{"compound": "CCHC(C)O* → CCC(C)O* + H* on Mo(321)", "method": "harmonic transition-state theory on rev-vdW-DF2", "remark": "this method missed its lab check on barriers", "log10 of the forward rate constant in s⁻¹ at 200 °C": 4.9, "log10 of the forward rate constant in s⁻¹ at 300 °C": 6.4, "log10 of the forward rate constant in s⁻¹ at 400 °C": 7.4, "log10(k_rev/s⁻¹) at 300 °C, per site at unit coverages": 5.4}
{"compound": "the reaction MoO(NH2)(OH)* → MoO(H2O)(NH)* on Mo/N-terminated β-Mo2N(001)", "method": "harmonic transition-state theory on r2SCAN+rVV10//rev-vdW-DF2", "remark": "the same calculation in rev-vdW-DF2 missed its lab check on barriers", "log10 of the forward rate constant in s⁻¹ at 200 °C": 0.2, "log10 of the forward rate constant in s⁻¹ at 300 °C": 2.6, "log10 of the forward rate constant in s⁻¹ at 400 °C": 4.3, "log10 of the reverse rate constant in s⁻¹ at 300 °C": 8.5}